r²SCAN predicts that orthorhombic Rh5CuAl6 (Immm) has a width of hyperbolic range of 0.00 eV and a mean interband ε2 from 800 to 2500 nm of 36. r2SCAN+rVV10 predicts that C10H24CuN4O14 (P-1) has a site moments (Cu) of 0.71 μB. r2SCAN+rVV10 gives tetragonal AgCu2NbSe4 (P-42m) a nearest neighbours (Cu–Se) of 2.42 Å, a nearest neighbours (Nb–Se) of 2.46 Å and a nearest neighbours (Ag–Se) of 2.63 Å. r²SCAN gives monoclinic ordered Ba2.5Ca0.5Ga2 (C2/m) a resistivity times mean free path along worst axis of 427 ×10⁻¹⁶ Ω m².